Computed values

Ga₈N₃As₄Sb [#156] by PET-MAD-S 1.6 (machine-learned potential) → bulk modulus B 82 GPa
NiTi₃ (001) [#63], slab thickness = 6.1 Å by r2SCAN → vacuum work function 4.03 eV
V₂O₅ [#9], neutral vacancy on the O sublattice (site 4 of 5), supercell of 28 atoms by LC-ωPBE → computed E_gap (HOMO-LUMO) 6.500 eV, net spin magnetic moment per cell 2 μ_B, maximum local spin moment 0.735 μ_B
Al₃InP₂As₂ [#115], neutral As on the P site, 32-atom supercell, referenced to the pure elements by r2SCAN → E_form 0.18 eV
Mn₃Cr₂V₄ [#164], neutral vanadium on the Cr site, 36-atom supercell, referenced to the pure elements by HSE06 (remark: doubtful: it includes the strain energy of another functional's geometry) → E_form -1.03 eV
Mo₃TaSe₆Te₂ [#156] by r2SCAN+rVV10 → lattice parameter along the a axis 3.398 Å, c 26.62 Å
Pb₂HgBr₄ (001) [#12], slab thickness = 7.2 Å by HSE06 → E_vac − E_VBM 6.73 eV
USb (110) [#221], slab thickness = 15.6 Å by PBEsol → specific surface energy 0.97 J m-2
Sc₂Sr₂BaO₆ [#139], neutral interstitial Sr, supercell of 33 atoms by HSE06 (remark: doubtful: the run may have ended in a false, metastable or unconverged electronic or spin state) → computed largest energy gap near the Fermi level 2.732 eV, computed E_gap (HOMO-LUMO) 0.495 eV
SnIn₂Au₃ (010) [#11], slab thickness = 3.8 Å by r2SCAN (remark: doubtful) → D(E) averaged from about 0.2 eV below to about 0.2 eV above E_F 0.458 states/eV per atom
Na₂K₃I₅ (010) [#71], slab thickness = 13.7 Å by HSE06 → nearest-neighbor distance averaged over all atoms 3.360 Å, film thickness t from the outermost nuclear positions 10.88 Å, shortest interatomic distance 3.195 Å
Ta2Nb4MoC7 [R-3m], Sn substituting for Ta, 25% Sn by r2SCAN → D(E) averaged from about 0.4 eV below to about 0.4 eV above E_F 0.338 states/eV per atom
In₂ScYN₄ [#11] by HSE06 → ΔE_f -0.82 eV per atom
CuCo₂Ru [#123], neutral vacancy on the Cu sublattice, 32-atom supercell, referenced to the pure elements by MACE-MPA-0 (machine-learned potential) → E_form 1.57 eV
Ge₃Sn₂Pb₃ [#42] by AM05 (remark: doubtful: it includes the strain energy of another functional's geometry) → ΔE_f 0.21 eV per atom
Cu₂SiS₃ (100) [#44], slab thickness = 10.9 Å by HISS → E_vac − E_VBM 6.45 eV